First-principles data

## T2-MgAl$_2$C$_2$, -2% uniaxial strain along [11-20]
HSE06@PBE results
calculated E$_{gap}$: 2.5 eV

## RbO3Br [R3m], -0.5% biaxial strain in the (0001) plane
TASK results
calculated E$_{gap}$: 4.8 eV

## zinc-blende BeSe, +0.75% uniaxial strain along [111]
GW (G0W0 from PBE) results
calculated E$_{gap}$: 3.7 eV
observed: unstrained BeSe (adamantine, F-43m): band gap = 4.3 eV (300 K)

## SrGaSiH [P3m1], +1% biaxial strain in the (0001) plane
PBE0@PBE results
calculated E$_{gap}$: 1.3 eV

## ZnSe [Cmc21]
DFT (PBE) results
calculated E$_{gap}$: 1.2 eV
observed: ZnSe (F-43m): band gap = 2.8 eV (bulk)

## AlN, -0.5% biaxial strain in the (10-10) plane
PBE+D4 results
calculated E$_{gap}$: 4.3 eV
observed: unstrained AlN (adamantine, P63mc): band gap = 6.2 eV (300 K)

## c-BP, at 20 GPa
HSE06@PBE results
calculated E$_{gap}$: 1.8 eV
observed: BP (zincblende, F-43m) at ambient pressure: band gap = 2.1 eV (300 K)

## anti-La2O3-type Mg$_3$Sb$_2$
GW (G0W0 from PBE) results
calculated E$_{gap}$: 0.6 eV
observed: band gap = 0.82 eV (0 K)

## fluorite-type PtGa$_2$, +1.12% shear strain between [110] and [001]
PBE+SOC results
calculated E$_{gap}$: 0.0 eV
observed: unstrained PtGa2 (CaF2 type, Fm-3m): band gap = 0 eV (a metal, no gap)

## alpha-CsHF$_2$
SCAN results
calculated E$_{gap}$: 7.3 eV

## graphite (C) [P6$_3$/mmc, No. 194], -0.5% biaxial strain in the (0001) plane
GFN1-xTB (tight binding) results
calculated E$_{gap}$: 0.0 eV
observed: unstrained C (graphite, P63/mmc): band gap = 0.0 eV (0 K)

## AlSb
PBEsol0 results
calculated E$_{gap}$: 2.3 eV
observed: band gap = 1.58 eV (sphalerite, 300 K, indirect)